Formula & Space group & Case & Method & Remark & Result \\
\hline
HfO2 & P21/c & baddeleyite structure, axes a < b < c, β = 100°, in uniaxial strain normal to (100), lateral lattice held & r2SCAN meta-GGA & not checked against measurements; in r2SCAN an instability sets in before the peak; the crystal gives way abruptly & ideal strength in uniaxial strain (first peak of the true stress) 35.1 GPa; engineering tensile strain at the peak stress 12.4 % \\
cubic Y2O3 & Ia-3 & Ge on Y's site, on the 8a site with 6 O neighbours at a mean 2.28 Å & r2SCAN with HSE06 band edges & such peaks were too low in GaN; this method missed its lab check on levels & emission peak if radiative (hole capture at charge -1) 1.85 eV \\
amorphous InGaZnO4 of low density (5.53 g/cm³) & - & mean spectrum of 32 random O atoms, defect-free, 1 eV broadening, energy scale calibrated to ZnO's measured peak & r2SCAN with half a core hole & such values missed their lab check; a learned potential made the glass & onset of the O K-edge absorption (where the cross-section reaches 0.25 Mb) 531.83 eV; centroid of the O K-edge absorption (over 528 to 548 eV) 538.81 eV; peak energy of the O K-edge absorption (the only peak) 536.6 eV \\
Cl-covered Si(111) & - & reaction AsH3(g) + Cl* → AsH2* + HCl(g) (exchange with a surface group; the two bonds swap partners) at a surface Si atom, 1.15 nm² cell & r2SCAN+rVV10 & not checked against measurements & activation barrier (from the adsorbed state) 2.45 eV; transition-state energy (relative to the separated reactants) 2.30 eV; reverse barrier (from the adsorbed products) 2.13 eV; overall barrier (largest rise from any state to a later one, desorption included) 2.45 eV \\
an isolated pair of neutral Sr and Pt atoms & - & lowest electronic state found, head-on collision, by centre-of-mass energy & scalar-relativistic ωB97M-V & not checked against measurements; lacks spin-orbit coupling, which matters here & distance of closest approach (at 1 eV) 1.873 Å; distance of closest approach (at 3 eV) 1.794 Å; distance of closest approach (at 10 eV) 1.634 Å; distance of closest approach (at 30 eV) 1.433 Å; distance of closest approach (at 100 eV) 1.182 Å \\
clean β-Ga$_{2}$O$_{3}$(010) surface & - & reaction GaCl3(PMe3)* + PMe3(g) → GaCl3(PMe3)2* at a top Ga atom (originally bonded to 3 O), surface area of 1.37 nm² per cell & ωB97M-V//r2SCAN+rVV10 & not checked against measurements; a state may be metastable; the surface is metastable, as it has a lower form & reaction energy of the ligand's uptake -0.63 eV \\
aqueous-phase [HfF(OH)$_{3}$(H$_{2}$O)$_{3}$] & - & capped octahedral, singlet & B3LYP-D4/C-PCM with 12 explicit outer waters & - & mean bond length from Hf to F 2.054 Å; mean bond length from Hf to hydroxide 2.092 Å; mean bond length from Hf to water 2.308 Å; number of hydrogen bonds donated to the outer waters 9; number of hydrogen bonds accepted from the outer waters 7 \\
β-Si$_{3}$N$_{4}$ & - & Pt dopant on a Si site (Pt$_\text{Si}$), total spin moment of 1 μB in the -1 charge state and 0 μB in the -2 charge state & DD-r2SCAN & the spin is unsure; a lower electronic state was found; such values missed their lab check & relaxation energy (charge -1, from the geometry of charge -2) 0.97 eV; Huang Rhys factor (charge -1, from the geometry of charge -2) 31; effective phonon energy (charge -1, along the -1/-2 configuration coordinate) 26 meV; relaxation energy (charge -2, from the geometry of charge -1) 0.83 eV; Huang Rhys factor (charge -2, from the geometry of charge -1) 29; effective phonon energy (charge -2, along the -1/-2 configuration coordinate) 23 meV \\